Calculated properties

CsLuTi2O6 in Amm2, at 1.5 GPa; DFT-PBEsol; electron band mass 1.78 m₀
Ti3MoSi3Ge in Pmm2, +2.4% biaxial strain in the (001) plane, other dimensions held; DFT-PBEsol; DOS near EF (about ±0.2 eV) 0.631 states/eV per atom; strain energy per atom 13.94 meV atom⁻¹; ⟨σ∥⟩ (tension positive) 6.756 GPa
AgCo in Pm-3m; SCAN; DOS near EF (about ±0.2 eV) 0.689 states/eV per atom; electron spin polarization in an energy window around EF -59.30 %; maximum site-projected spin moment 2.020 Bohr magnetons
Au2CuSn in C2/m, at 0.5 GPa; DFT-PBE; DOS near EF (about ±0.2 eV) 0.260 states/eV per atom; average vF 9.344 10⁵ m/s
Al13Co2Pb in Amm2; PET-OMat-S (machine-learned potential) (remark: without LO-TO splitting); highest phonon wavenumber at q = 0 (without LO–TO splitting) 359 1/cm
BiSb3Te6, 2D sheet, +1% biaxial strain in its plane; PBE+D3(BJ); electron affinity χ 4.45 eV
Ni in P6_3/mmc; DFT-PBE; magnetization M 0.62 Bohr magnetons per atom [expt.: Ni (fcc, Fm-3m): saturation moment per atom 0.6 μB]
ordered Na0.75Rb0.25F in Cmmm; SevenNet-0 (machine-learned potential); average volume per atom 15.6 Å³ per atom
C2SiTi in R3m, +1.6% uniaxial strain along [11-20]; DFT-PBEsol; calculated VBM–CBM gap 1.19 eV
baddeleyite (O2Zr); PW91 (remark: doubtful: it includes the strain energy of another functional's geometry); E − E_fluorite -66.91 meV atom⁻¹
CSi7 in P3m1, +0.8% uniaxial strain along [11-20]; PW91 (remark: doubtful: it includes the strain energy of another functional's geometry); strain energy per atom 0.373 meV atom⁻¹
HO2Sc in Cmc2_1; CHGNet 0.3.0+D3(BJ) (machine-learned potential); average volume per atom 10.5 Å³ per atom
MoS2Te2W in Cm, +0.75% biaxial strain in the (100) plane; HSE06@PBE; calculated minimum direct band gap 1.443 eV
HfMoSi6Ti in P2; DFT (LDA); DOS near EF (about ±0.2 eV) 0.268 states/eV per atom
RbSe6Te2 in R-3m, at 1 GPa; DFT-r2SCAN; cell parameter a 9.391 Å; unit-cell parameter c 23.94 Å; crystal density 4.437 g cm⁻³; average nearest-neighbor distance 2.704 Å; d_min(Te–first shell) 2.673 Å; d_max from Te to its first coordination shell 2.994 Å
Sc2SiZn in P4/mmm; DFT-PBEsol; cell parameter a 3.342 Å; unit-cell parameter c 6.288 Å; crystal density 4.335 g cm⁻³; average nearest-neighbor distance 2.834 Å; d_min(Si–first shell) 2.829 Å; d_max from Si to its first coordination shell 3.342 Å